Calculated properties

[r²SCAN] Y3PdC [Cmcm]: heat of formation = -0.5 eV/atom
[r²SCAN] KCd2SnBi [Cmcm], spin polarization neglected: heat of formation = -0.2 eV/atom